Computed values

Compound & Space group & Method & Result & experiment \\
\hline
Sr3Ti2SnO9 & P-3m1 & r2SCAN meta-GGA & lattice constant a 5.596 Å; lattice constant c 6.862 Å; density 5.544 g/cm³; mean distance to the nearest neighbour 2.119 Å; shortest distance from O to its first shell of neighbours 1.941 Å; longest distance from O to its first shell of neighbours 2.030 Å & - \\
Mg$_2$IrCu$_3$ & R-3m & r2SCAN meta-GGA & lattice constant a 4.822 Å; lattice constant c 12.93 Å; density 8.259 g/cm³; mean distance to the nearest neighbour 2.576 Å; mean distance from Mg to its 16 nearest neighbours 2.950 Å & - \\
scheelite SrWO4 & I41/a & r2SCAN meta-GGA & lattice constant a 5.432 Å; lattice constant c 11.93 Å; density 6.330 g/cm³; mean distance to the nearest neighbour 1.918 Å; mean distance from Sr to its 8 nearest neighbours 2.597 Å & a = 5.417, c = 11.951 Å (scheelite), density = 6.35 g/cm³ (scheelite, calculated from X-ray cell) \\
Rb$_3$LuCl$_6$ & R-3 & r2SCAN meta-GGA & lattice constant a 8.068 Å; lattice constant c 18.39 Å; density 3.094 g/cm³; mean distance to the nearest neighbour 2.794 Å; mean distance from Cl to its nearest neighbour 2.591 Å & - \\